Simulation summary

Within DFT-r2SCAN, Ba3Sb2O6 (space group P-1) is found to have a K<sub>0</sub> of 45 GPa.